* BaIrPtS₅O [P1]: SevenNet-0 (machine-learned potential) (remark: doubtful: the cell and its end members may not have kept one structure) mixing energy relative to BaIrPtO₆ and BaIrPtS₆ in the P312 structure 27.06 meV per atom